First-principles data

LiYGe (P-62m, No. 189) by r2SCAN -> B<sub>0</sub> 64 GPa
MgZrGa<sub>2</sub> (P4/mmm, No. 123), (111) surface by r2SCAN -> surface energy 1.23 J m-2
ilmenite magnesium titanate by HSE06 -> calculated E<sub>g</sub>^dir 5.39 eV, density ρ 3.92 g/cm³, energy relative to the most stable decomposition products -9 meV/atom; vs expt.: band gap 3.7 eV (geikielite), density 3.85 g/cm³
La8YbHf15Ir16 (P-4m2) by r2SCAN -> calculated band gap 0.00 eV
scheelite-type barium tungstate (I4<sub>1</sub>/a, No. 88), (001) surface by DD-RSH-CAM, as a correction to r²SCAN+rVV10 -> IP (DD-RSH-CAM) 9.34 eV, E<sub>vac</sub> − E<sub>CBM</sub> (DD-RSH-CAM) 1.03 eV
Cu<sub>16</sub>In<sub>7</sub>HfO<sub>32</sub> (C2, No. 5) by r²SCAN+U -> E<sub>f</sub> -1.24 eV atom⁻¹
CuAu6In2 (P42/mnm), (110) surface by r2SCAN -> electron work function 4.67 eV
Na<sub>2</sub>SnSe<sub>3</sub> (P2<sub>1</sub>/c, No. 14) by HSE06+D3 -> mean atomic volume 25.5 Å³ per atom